neutral H atom interacting with a neutral Zr atom in vacuum, lowest electronic state found, relative to the separate atoms by scalar-relativistic PBE0 (remark: not checked against measurements) => interaction energy at a separation of 1.2 Å 1.838 eV, interaction energy at a separation of 1.3 Å 0.097 eV, interaction energy at a separation of 1.4 Å -1.055 eV, interaction energy at a separation of 1.5 Å -1.865 eV
neutral Ti atom interacting with a neutral Kr atom in vacuum, lowest electronic state found, relative to the separate atoms by scalar-relativistic PBE0 (remark: not checked against measurements) => interaction energy at a separation of 1.2 Å 59.51 eV, interaction energy at a separation of 1.3 Å 40.75 eV, interaction energy at a separation of 1.4 Å 28.13 eV, interaction energy at a separation of 1.5 Å 19.41 eV, interaction energy at a separation of 1.6 Å 13.39 eV, interaction energy at a separation of 1.8 Å 6.342 eV
neutral Cr atom interacting with a neutral Pd atom in vacuum, lowest electronic state found, relative to the separate atoms by scalar-relativistic CCSD(T) (remark: not checked against measurements) => interaction energy at a separation of 0.7 Å 549.6 eV, interaction energy at a separation of 0.8 Å 314.6 eV, interaction energy at a separation of 0.9 Å 187.7 eV, interaction energy at a separation of 1 Å 114.9 eV, interaction energy at a separation of 1.1 Å 71.17 eV, interaction energy at a separation of 1.2 Å 43.66 eV
neutral Si atom interacting with a neutral I atom in vacuum, lowest electronic state found, relative to the separate atoms by scalar-relativistic r²SCAN (remark: not checked against measurements) => interaction energy at a separation of 1.2 Å 63.19 eV, interaction energy at a separation of 1.3 Å 43.39 eV, interaction energy at a separation of 1.4 Å 29.08 eV, interaction energy at a separation of 1.5 Å 18.75 eV, interaction energy at a separation of 1.6 Å 11.40 eV, interaction energy at a separation of 1.8 Å 2.698 eV